1. Nb<sub>2</sub>NiSi<sub>2</sub> (Immm): HSE06 calculated band gap E<sub>g</sub> 0.00 eV
2. ordered Sn<sub>0.5</sub>Ge<sub>0.5</sub>S<sub>0.5</sub>Te<sub>0.25</sub>Se<sub>0.25</sub> (Pm): vdW-DF3-opt1 calculated band gap E<sub>g</sub> 0.59 eV
3. SrSiTeO6 (P-6c2): DD-r2SCANH calculated band gap E<sub>g</sub> 7.12 eV
4. V<sub>3</sub>Se<sub>2</sub> (I4/mmm), keeping the Nb<sub>3</sub>Se<sub>2</sub> lattice: HSE06 calculated band gap E<sub>g</sub> 0.00 eV
5. Rb3TeH (Pm-3m): HSE12 calculated band gap E<sub>g</sub> 3.72 eV
6. Ta<sub>2</sub>PtPd (Cmmm), biaxially strained by +1.5% in the (001) plane: BLYP calculated band gap E<sub>g</sub> 0.00 eV
7. Al<sub>3</sub>NPAs (Imm2), biaxially strained by -1% in the (001) plane: PBEsol calculated band gap E<sub>g</sub> 0.23 eV
8. La<sub>5</sub>ScIn<sub>2</sub>N<sub>2</sub> (I4/mmm): HISS calculated band gap E<sub>g</sub> 0.00 eV
9. MoNi<sub>2</sub>Cu (P4/mmm): HSE06 calculated band gap E<sub>g</sub> 0.00 eV
10. Ni<sub>2</sub>In (Fd-3m), keeping the Cu<sub>2</sub>In lattice: HISS calculated band gap E<sub>g</sub> 0.00 eV
11. CaAl<sub>2</sub>TiO<sub>6</sub> (R3): evGW@r2SCAN calculated band gap E<sub>g</sub> 6.89 eV
12. MgO (Fm-3m): DD-r2SCANH calculated band gap E<sub>g</sub> 8.50 eV [experiment: band gap 7.8 eV (magnesia)]